Calculated properties

- MnCs2S2 (No. 72): PBEsol+DMFT at 600 K magnetic ions' share of the states at the poorer edge of that gap 17 %
- LiMnRuBr6 (P2/m), double counting: following, kelvin: 600: PBEsol+DMFT at 600 K magnetic ions' share of the states at the poorer edge of that gap 76 %
- CrPdCl6 (No. 12): PBEsol+DMFT at 600 K magnetic ions' share of the states at the poorer edge of that gap 39 %